Simulation summary

Crystal  Symmetry  System  Theory  Surface energy per unit area [J m⁻²]
orthorhombic Ba2In5P5  Pnma, #62  (001) surface plane, top layer P, then In  r²SCAN+rVV10  0.87
trigonal SrMg2Sb2  P-3m1, #164  (10-12) surface plane, top layer Sb, then Mg  r²SCAN+rVV10  0.73
pavonite (AgBi3S5)  -  (010) surface plane, top layer AgBi3S5, then AgBi3S5  r2SCAN meta-GGA  0.40
orthorhombic Fe2B  Fddd, #70  (111) surface plane, top layer Fe, then 2 Fe  r2SCAN meta-GGA  2.94
monoclinic Pd5S2  C2/c, #15  (110) surface plane, top layer S, then Pd  r2SCAN meta-GGA  0.79
orthorhombic BiSbSe3  Pnma, #62  (102) surface plane, top layer Se, then Bi  r²SCAN+rVV10  0.26
orthorhombic Ca3MgPd3  Cmcm, #63  (100) surface plane, top layer Ca3MgPd3, then Ca3MgPd3  r2SCAN meta-GGA  0.97
cubic PbLa3I3  I4132, #214  (110) surface plane, top layer a half-occupied layer of La2I4, then PbLa3I3  r²SCAN+rVV10  0.51
Be2Sn2As3P  C2  (001) surface, ending in half a plane of As over Sn  r2SCAN meta-GGA  1.05
tetragonal Tb2Ni2Sn  P4/mbm, #127  (100) surface plane, top layer Tb, then Ni  r2SCAN meta-GGA  1.39
tetragonal Sr4In2N  I41/amd, #141  (001) surface plane, top layer In, then Sr  r2SCAN meta-GGA  0.69
triclinic NaPTeO5  P-1, #2  (10-1) surface plane, top layer Na, then O  r2SCAN meta-GGA  0.39
orthorhombic YPtGe  Pnma, #62  (101) surface plane, top layer Y2PtGe, then Pt  r2SCAN meta-GGA  1.18
hexagonal HoCuIn  P-62m, #189  (10-10) surface plane, top layer a half-occupied layer of HoCuIn, then In  r2SCAN meta-GGA  1.44
Ca5Zn4  C2/m  (001) surface, ending in half a plane of Ca over CaZn  r2SCAN meta-GGA  0.65
triclinic Y2SiO4(CO3)  P-1, #2  (001) surface plane, top layer 2 O, then O  r2SCAN meta-GGA  0.83
KErW2O8  C2/c  (021) surface, ending in O (out of 3 O) over O, K, 2 O (out of 3 O) and W2O  r2SCAN meta-GGA  0.90
orthorhombic ordered In0.5Al0.5N  Pna21, #33  (010) surface plane, top layer N, then InAl  r2SCAN meta-GGA  1.98
monoclinic K2Be(SeO4)2·2H2O  P21/c, #14  (100) surface plane, top layer O, then O and H  r2SCAN meta-GGA  0.27
hexagonal La3NiAlS7  P63, #173  (11-20) surface plane, top layer a half-occupied layer of S, then a half-occupied layer of Ni2Al2S2, a half-occupied layer of S and La  r2SCAN meta-GGA  0.88
(NH4)2PaF7  P21/c  (100) surface, ending in H over half a plane of H2F2 and N  r²SCAN+rVV10  0.36
tetragonal AgRuO4  I41/a, #88  (101) surface plane, top layer Ag, then O  r2SCAN meta-GGA  0.36
monoclinic Ta2O5  C2/m, #12  (100) surface plane, top layer O, then TaO  r2SCAN meta-GGA  0.83
monoclinic Y2Fe2Si2C  C2/m, #12  (20-1) surface plane, top layer Si, then Fe  r2SCAN meta-GGA  1.88
CsAuTe  Pmma  (012) surface, ending in Te over Cs  r²SCAN+rVV10  0.28
hexagonal CsNiI3  P63/mmc, #194  (11-20) surface plane, top layer a half-occupied layer of CsNiI, then I  r²SCAN+U+rVV10  0.32
hexagonal MoRu3  P63/mmc, #194  (10-10) surface plane, top layer 2 Ru, then MoRu  r2SCAN meta-GGA  2.73
orthorhombic Zn5Al3  Cmmm, #65  (110) surface plane, top layer a half-occupied layer of Zn, then ZnAl  r2SCAN meta-GGA  0.75
hexagonal BaPt3Au2  P6/mmm, #191  (11-21) surface plane, top layer a half-occupied layer of Pt, then BaPt2Au2  r2SCAN meta-GGA  1.23
anhydrite (CaSO4)  -  (100) surface plane, top layer O, then CaSO2  r2SCAN meta-GGA  0.35
monoclinic CuSiF6·4H2O  P21/c, #14  (010) surface plane, top layer H, then H and O  r²SCAN+rVV10  0.31
orthorhombic CaMgB14  Imma, #74  (010) surface plane, top layer a half-occupied layer of CaMg, then B  r2SCAN meta-GGA  2.44